transition-state theory on PBEsol with r2SCAN+rVV10's prefactor run on a single Rh adatom on Mo(211) (remark: the same calculation in r2SCAN+rVV10 missed its lab check on barriers) finished: site-to-site jump frequency per path along the second-easiest direction at 25 °C = 1.2e-16 s⁻¹, site-to-site jump frequency per path along the second-easiest direction at 100 °C = 5.1e-11 s⁻¹, site-to-site jump frequency per path along the second-easiest direction at 250 °C = 0.00014 s⁻¹, site-to-site jump frequency per path along the second-easiest direction at 400 °C = 0.51 s⁻¹
transition-state theory on RPBE with r2SCAN+rVV10's prefactor run on Cl adatom on Ag(110) (remark: the same calculation in r2SCAN+rVV10 missed its lab check on barriers) finished: site-to-site jump frequency per path along the second-easiest direction at 25 °C = 6.4e+08 s⁻¹, site-to-site jump frequency per path along the second-easiest direction at 100 °C = 2e+09 s⁻¹, site-to-site jump frequency per path along the second-easiest direction at 250 °C = 7.1e+09 s⁻¹
transition-state theory on rev-vdW-DF2 run on V/RuAl(110) (single adatom, bare surface) (remark: the same calculation in r2SCAN+rVV10 missed its lab check on barriers; a lower route may have been missed; functionals disagree on its spin) finished: site-to-site jump frequency per path along the second-easiest direction at 25 °C = 4.4e-10 s⁻¹, site-to-site jump frequency per path along the second-easiest direction at 100 °C = 1.3e-05 s⁻¹, site-to-site jump frequency per path along the second-easiest direction at 250 °C = 1.7 s⁻¹, site-to-site jump frequency per path along the second-easiest direction at 400 °C = 1200 s⁻¹
transition-state theory on RPBE with PBEsol's prefactor run on Sn adatom on Rh(110) (remark: the same calculation in r2SCAN+rVV10 missed its lab check on barriers) finished: site-to-site jump frequency per path along the second-easiest direction at 25 °C = 7.3e-07 s⁻¹, site-to-site jump frequency per path along the second-easiest direction at 100 °C = 0.0037 s⁻¹, site-to-site jump frequency per path along the second-easiest direction at 250 °C = 63 s⁻¹, site-to-site jump frequency per path along the second-easiest direction at 400 °C = 14000 s⁻¹
transition-state theory on PBEsol run on Cr adatom on Ru(10-10) (remark: the same calculation in r2SCAN+rVV10 missed its lab check on barriers) finished: site-to-site jump frequency per path along the second-easiest direction at 25 °C = 6.2e-05 s⁻¹, site-to-site jump frequency per path along the second-easiest direction at 100 °C = 0.13 s⁻¹, site-to-site jump frequency per path along the second-easiest direction at 250 °C = 770 s⁻¹, site-to-site jump frequency per path along the second-easiest direction at 400 °C = 96000 s⁻¹
transition-state theory on RPBE with PBEsol's prefactor run on F adatom on Ir(110) (remark: the same calculation in r2SCAN+rVV10 missed its lab check on barriers) finished: site-to-site jump frequency per path along the second-easiest direction at 25 °C = 1.7e+06 s⁻¹, site-to-site jump frequency per path along the second-easiest direction at 100 °C = 2.8e+07 s⁻¹, site-to-site jump frequency per path along the second-easiest direction at 250 °C = 7e+08 s⁻¹, site-to-site jump frequency per path along the second-easiest direction at 400 °C = 4.2e+09 s⁻¹
transition-state theory on RPBE with PBEsol's prefactor run on P adatom on W(211) (remark: the same calculation in r2SCAN+rVV10 missed its lab check on barriers) finished: site-to-site jump frequency per path along the second-easiest direction at 25 °C = 0.00023 s⁻¹, site-to-site jump frequency per path along the second-easiest direction at 100 °C = 0.43 s⁻¹, site-to-site jump frequency per path along the second-easiest direction at 250 °C = 2300 s⁻¹, site-to-site jump frequency per path along the second-easiest direction at 400 °C = 270000 s⁻¹
transition-state theory on PBEsol with r2SCAN+rVV10's prefactor run on a single Ag adatom on Cu(110) under 3% of biaxial compression (remark: not checked against measurements) finished: site-to-site jump frequency per path along the second-easiest direction at 25 °C = 0.00038 s⁻¹, site-to-site jump frequency per path along the second-easiest direction at 100 °C = 0.59 s⁻¹, site-to-site jump frequency per path along the second-easiest direction at 250 °C = 2600 s⁻¹, site-to-site jump frequency per path along the second-easiest direction at 400 °C = 270000 s⁻¹
transition-state theory on r2SCAN+rVV10 run on lone Mg ad-atom directly on AlN(10-10), with no layer in between (remark: this method missed its lab check on barriers) finished: site-to-site jump frequency per path along the second-easiest direction at 25 °C = 0.0024 s⁻¹, site-to-site jump frequency per path along the second-easiest direction at 100 °C = 4.2 s⁻¹, site-to-site jump frequency per path along the second-easiest direction at 250 °C = 21000 s⁻¹, site-to-site jump frequency per path along the second-easiest direction at 400 °C = 2.4e+06 s⁻¹
transition-state theory on rev-vdW-DF2 with r2SCAN+rVV10's prefactor run on a single Ge adatom on bare InAs(110) (remark: the same calculation in r2SCAN+rVV10 missed its lab check on barriers) finished: site-to-site jump frequency per path along the second-easiest direction at 25 °C = 3.2 s⁻¹, site-to-site jump frequency per path along the second-easiest direction at 100 °C = 970 s⁻¹, site-to-site jump frequency per path along the second-easiest direction at 250 °C = 650000 s⁻¹, site-to-site jump frequency per path along the second-easiest direction at 400 °C = 2.4e+07 s⁻¹
transition-state theory on r2SCAN+rVV10 run on O/anatase TiO2(101) (single adatom, bare surface) (remark: this method missed its lab check on barriers) finished: site-to-site jump frequency per path along the second-easiest direction at 25 °C = 2.1e-13 s⁻¹, site-to-site jump frequency per path along the second-easiest direction at 100 °C = 3.2e-08 s⁻¹, site-to-site jump frequency per path along the second-easiest direction at 250 °C = 0.026 s⁻¹, site-to-site jump frequency per path along the second-easiest direction at 400 °C = 51 s⁻¹
transition-state theory on PBEsol with r2SCAN+rVV10's prefactor run on isolated Zn atom adsorbed on the bare (10-10) facet of wurtzite ZnO (remark: the same calculation in r2SCAN+rVV10 missed its lab check on barriers) finished: site-to-site jump frequency per path along the second-easiest direction at 25 °C = 37000 s⁻¹, site-to-site jump frequency per path along the second-easiest direction at 100 °C = 1.6e+06 s⁻¹, site-to-site jump frequency per path along the second-easiest direction at 250 °C = 1.2e+08 s⁻¹, site-to-site jump frequency per path along the second-easiest direction at 400 °C = 1.3e+09 s⁻¹